Simulation summary

We ran PBE on the point defect C_{N} in trigonal Ga2NP in No. 156 (1 in 9) and found that its energy of substitution is 1.3 eV.